First-principles data

PET-OMat-S (machine-learned potential) gives In3NP2 [P3m1] a formation energy per atom of 0.0 eV atom⁻¹.
DFT-PBEsol gives Sn2Pt2S7Se [Cm] (remark: doubtful: it includes the strain energy of another functional's geometry) a formation energy per atom of -0.4 eV atom⁻¹.